Calculations on the band of the rock of CH3 bonded to C (mixed with the wag of CH2 bonded to C and Zn; the 2nd highest in wavenumber of 4 such; one mode per cell) at the reacting site after the step ZnEt2 → ZnEt* + Et* on pristine Ru(0001) (1.0 nm² surface cell) with r2SCAN+rVV10 (remark: the product may have lower forms) yield a share of the named motion in the band of 48 %.
With LAK + defect scattering theory, we obtain for Cl at a vacancy of Os near Os on Al's site in OsAl (Pm-3m) (remark: not checked against measurements; spin-orbit coupling would change it) a residual resistivity in the dilute limit of 16.3 μΩ cm per at.%.
With r²SCAN, we obtain for Mg on In's site next to Mg on In's site in bixbyite In2O3 (Ia-3) (in its lowest form at each charge) (remark: not checked against measurements) a relaxation volume (charge 0) of -7.9 Å³, a slope of the formation energy with tensile biaxial strain in the (001) plane (charge 0, minimum over orientations) of 42 meV/%, a slope of the formation energy with tensile biaxial strain in the (001) plane (charge 0, maximum over orientations) of 164 meV/%, a slope of the formation energy with tensile strain under uniaxial stress along [110] (charge 0, minimum over orientations) of 9 meV/% and a slope of the formation energy with tensile strain under uniaxial stress along [110] (charge 0, maximum over orientations) of 85 meV/%.
Calculations on the band of the O-H stretch of weakly hydrogen-bonded OH bonded to Si (2 modes per cell) at the reacting site after the step O-MoCl4* + SiH4 → O-MoHCl3* + SiH3Cl (earlier: MoCl5 binds at O-H and loses Cl as HCl) on hydroxylated (101) face of α-cristobalite SiO2 with 4.9 OH nm⁻² present as single silanols (1.6 nm² surface cell) with r2SCAN+rVV10 (remark: such values missed their lab check in r2SCAN+rVV10; noisy force constants; the product may have lower forms) yield a harmonic wavenumber (intensity-weighted mean) of 3740 cm-1 and a harmonic wavenumber with D in place of H of 2725 cm-1.
Calculations on a surface Ga atom (bonded to 3 O, and to N of the adsorbate; 1.0 Å below the adsorbate-free surface's top heavy atom) beside the adsorbed product of the step O-H* + Ta(NtBu)(NEt2)3 → O-Ta(NtBu)(NEt2)2* + HNEt2 on non-crystalline InGaZnO4 carrying 6.9 OH per nm² of surface (0.86 nm⁻² coverage) with HSE06 ΔSCF on r2SCAN+rVV10 geometries (remark: its lab check passed, but had no case like this; one small patch, and a learned potential made the glass; the surface is metastable, as it has a lower form; the product may have lower forms) yield a core-level Ga 2p3/2 binding-energy shift (relative to the substrate's own line) of 0.23 eV.
With HISS, we obtain for a Si vacancy with added 2 H near the interface of pseudomorphic Si0.5Ge0.5 on Si(001) (3.4 Å from interface 1 on the Si side) (remark: one site in one model; the same calculation in HSE06 missed its lab check) a transition level above valence band of Si0.5Ge0.5 (0/-1) of 0.54 eV.
With binary-encounter-Bethe (BEB) theory on G0W0 levels//ωB97X-D3(BJ), we obtain for gaseous H2NO (name: aminoxyl radical) (remark: not checked against measurements) a total electron-impact ionization cross section at 70 eV of 4.29 Å², a total electron-impact ionization cross section at 100 eV of 4.37 Å², a total electron-impact ionization cross section at 200 eV of 3.70 Å², a total electron-impact ionization cross section at 500 eV of 2.29 Å² and a total electron-impact ionization cross section at 1000 eV of 1.42 Å².
With r²SCAN, we obtain for the V_N–S complex in TaN (tantalum(III) nitride) (No. 187) (6 Ta and 8 N around the sulfur atom) a shortest S-Ta distance of 2.33 Å, a shortest S-N distance of 2.92 Å and a distance of S from the nearest ideal N site (a vacated one) of 0.00 Å.
With r2SCAN with HSE06 band edges, we obtain for Ta on Sc's site in cubic Sc2O3 (Ia-3) (on the 24d site with 6 O neighbours at a mean 2.12 Å) (remark: spin-orbit coupling matters here, and is left out; less sure for a partly filled d or f shell; a charge may not be stable; the host's gap may be too narrow) a transition level above valence band (-2/-3) of 5.67 eV and a transition level below conduction band (-2/-3) of 0.02 eV.
Calculations on Si-doped BAs (F-43m, 6.25% of B sites substituted, 2.3×10²¹ cm⁻³) (periodic neutral impurities, r2SCAN lattice of the undoped host, spin-orbit coupling neglected) with r²SCAN (remark: not checked against measurements) yield a shift of the valence band edge on doping (aligned at the host's cores) of -0.090 eV, a spectral weight kept by the valence band edge of 99 %, a share of the valence band edge on Si of 2.5 %, a shift of the conduction band edge on doping (aligned at the host's cores) of -0.203 eV, a spectral weight kept by the conduction band edge of 98 % and a share of the conduction band edge on Si of 6.5 %.
Calculations on Ir(cod)Cp adsorbed on Ir(100) (cod: 1,5-cyclooctadiene) with detailed balance with unit sticking on optB88-vdW//rev-vdW-DF2 (remark: the same calculation in rev-vdW-DF2 missed its lab check on binding energies) yield a log10 of the desorption rate constant in s⁻¹ (200 °C) of -0.4, a log10 of the desorption rate constant in s⁻¹ (300 °C) of 2.7 and a log10 of the desorption rate constant in s⁻¹ (400 °C) of 4.8.
Calculations on Al(CH3)3* dissociation into Al(CH3)2* and CH3* on the Al/Ru-terminated RuAl(110) surface with RPBE//rev-vdW-DF2 (remark: further bonds break past the saddle) yield an activation barrier from the adsorbed reactant of 0.11 eV and an energy of the transition state relative to the gas-phase reactant of -0.61 eV.